DFT results

CsRb3Sb2F10 (Amm2) | DFT-HSE06 (remark: doubtful: it includes the strain energy of another functional's geometry) | formation energy referenced to the Cmcm phases of Rb2SbF5 and Cs2SbF5: 3.144 meV atom⁻¹